Calculated properties

[PBEsol] ordered AlAs0.75Sb0.25 (Amm2, no. 38): electron band mass = 0.14 m_e
[PBEsol] AlCoRuTa (P4mm, no. 99): V/N = 14 Å³/atom
[PBEsol] W2Se3O, atomically thin sheet (remark: without LO-TO splitting): highest phonon wavenumber at q = 0 (without LO–TO splitting) = 547 cm^-1
[r²SCAN] ordered NiGe0.5Si0.5 (Pmc21, no. 26), under uniaxial strain of -3.6% in the [100] direction (remark: doubtful: it includes the strain energy of another functional's geometry): strain energy per atom = 3.169 meV/atom
[PBEsol] silver antimony disulfide (R-3, no. 148): electron band mass = 0.42 m_e
[MACE-MPA-0 (machine-learned potential)] LiBaBi (P-6m2): shear modulus (VRH average) = 13.07 GPa, Young's modulus (Voigt–Reuss–Hill average) = 33.16 GPa, elastic stiffness constant C11 = 50.22 GPa, elastic stiffness constant C12 = 12.05 GPa, elastic stiffness constant C13 = 13.19 GPa, elastic stiffness constant C33 = 38.89 GPa
[PET-OMat-S (machine-learned potential)] GeSSe, atomically thin sheet (remark: without LO-TO splitting): highest phonon wavenumber at q = 0 (without LO–TO splitting) = 352 cm^-1
[LDA] rock-salt ZrN (Fm-3m): formation energy = -2.2 eV atom⁻¹ [experimental value: formation enthalpy = -87 kcal/mol (298 K)]
[PBE+D3(BJ)] PtHfS4 (P2/m, no. 10), ε = -4.5% along [001], all other strain components zero: mean NN distance = 2.432 angstrom, smallest first-neighbour distance of platinum = 2.412 angstrom, longest Pt–neighbour distance in the first coordination sphere = 2.432 angstrom
[HSE06@PBE] BiInSe3, sheet, +3.6% uniaxial strain in its plane, at right angles to a shortest lattice vector, other dimensions held: E_vac − E_VBM = 6.2 eV
[rev-vdW-DF2] TiVGe4 (F222): density of states N(E) averaged over approximately E_F ± 0.2 eV = 0.467 states/eV per atom
[PBEsol+U] VNb2TaO10 (Pm, no. 6) (remark: doubtful: the differences between the cells may be largely numerical noise or rounding): hole eff. mass (directional harmonic avg.) = 2.545 m_e